DFT results

We ran PBEsol on monoclinic ordered Ba0.5Sr0.5TeO3 (#6) (remark: doubtful: the cell and its end members may not have kept one structure) and found that its energy of mixing from BaTeO3 and SrTeO3 in the P21/m structure is 6.761 meV/atom.